At the r²SCAN ΔSCF on r²SCAN+rVV10 geometries level, a surface Ru atom (bonded to 6 Al and 4 Ru, and to Al of the adsorbate; level with the adsorbate-free surface's top heavy atom) beside intact adsorbed AlMe2(OiPr) on bare RuAl(110) (coverage 1.00 per nm²) (remark: its lab check passed, but had no case like this; at best metastable, as a reacted form is lower) shows a Ru 3d5/2 binding energy shift relative to the substrate peak of -0.16 eV, a Ru 3d5/2 BE shift from the substrate line (initial-state part only) of -0.09 eV and a Ru 3d5/2 core-level shift from the substrate line (final-state part only) of -0.07 eV.